DFT results

| compound | system | method | remark | result |
|---|---|---|---|---|
| amorphous In-Ga oxide (In:Ga = 2:1) | Ga atom (neighbours O at 1.90, 1.91, 1.97 and 2.02 Å; H at 1.72 Å; nearest metal Ga at 3.11 Å; 1.72 Å from the defect) at an O vacancy with one H 4.4 Å away (charge +1; as H on metal; the missing O was bonded to 1 In and 2 Ga; the metals nearest to the vacant site are Ga at 2.1 Å, Ga at 2.5 Å, In at 2.7 Å, In at 3.1 Å and Ga at 3.2 Å) | HSE06 on r²SCAN geometries | such values missed their lab check; a learned potential made the glass | quadrupole coupling C_Q of ⁷¹Ga 13.8 MHz; field-gradient asymmetry η 0.20 |
| SiO2(101) (α-cristobalite, single SiOH: 4.9 nm⁻²) | Si atom (in C4H12NO3Si; bonded to H, O and N, and to O of the surface) of the adsorbed product of the step O-SiH2(NEt2)* + O3 → O-SiH(NEt2)(OOOH)* (earlier: SiH2(NEt2)2 binds at O-H and loses NEt2 as HNEt2), coverage 0.61 × 10¹⁴ cm⁻² | HSE06 ΔSCF on r²SCAN+rVV10 geometries | its lab check passed, but had no case like this; the product may have lower forms | core-level Si 2p3/2 binding energy (from the vacuum level of the adsorbate-free surface, calibrated to one measured line) 107.97 eV; core-level Si 2p3/2 binding-energy shift (relative to the substrate's own line) -0.72 eV |